formula	system	functional	remark	energy to desorb the etch product [eV]
fluorinated (-111) facet of m-ZrO2 carrying 18.0 F per square nanometre	reaction Zr(PEt3)* + 4 F* → Zr vacancy + ZrF4(PEt3)(g) at a top Zr atom (originally bonded to 6 F; already out on the surface, 6.4 Å from its lattice site), in a rebuilt form of the surface, 1.33 nm² cell	ωB97M-V//r2SCAN+rVV10	not checked against measurements; a state may be metastable; the surface has many rebuilt forms, and lower ones may exist; the surface is metastable, as it has a lower form	3.58